First-principles data

cobalt iridium germanide (Co3IrGe4) (space group Pm) by RPA@r2SCAN → energy of mixing from CoGe and IrGe in the Pnma structure -7.497 meV/atom